DFT results

## Cs2ScI5 [P4/mmm, #123]
rSCAN results
remark: doubtful: it includes the strain energy of another functional's geometry
formation energy per atom: -1.76 eV/atom

## Hf2LiNi3Al2 [P3m1]
MACE-MPA-0 (machine-learned potential) results
formation energy per atom: -0.46 eV/atom

## RuCo2NiRhAl5 [Amm2, #38]
MACE-MPA-0 (machine-learned potential) results
formation energy per atom: -0.73 eV/atom

## Zn5OTe4 [I-4, #82]
r2SCAN meta-GGA results
formation energy per atom: -0.69 eV/atom

## Ti2Ni4SnGa [P4/mmm]
HSE06 hybrid DFT results
formation energy per atom: -0.34 eV/atom

## ZnPb2Sn3Te5Se [Cm, #8]
r2SCAN meta-GGA results
formation energy per atom: -0.37 eV/atom

## Ga2Al5As4Bi3 [R3m, #160]
optB86b-vdW results
remark: doubtful: it includes the strain energy of another functional's geometry
formation energy per atom: -0.15 eV/atom

## In3Al2N2As3 [R3m, #160]
HSE06 hybrid DFT results
remark: doubtful: it includes the strain energy of another functional's geometry
formation energy per atom: -0.22 eV/atom

## Sb4TeSe3Br4 [P3m1, #156]
DFT-LDA results
formation energy per atom: -0.55 eV/atom

## InB2P2Sb [P3m1, #156]
RPA@r2SCAN results
formation energy per atom: 0.15 eV/atom

## Y4SSe5 [C2/m]
GGA-PBEsol results
formation energy per atom: -1.85 eV/atom

## Au3Ni5 [I-4m2]
DFT-LDA results
remark: doubtful: it includes the strain energy of another functional's geometry
formation energy per atom: 0.10 eV/atom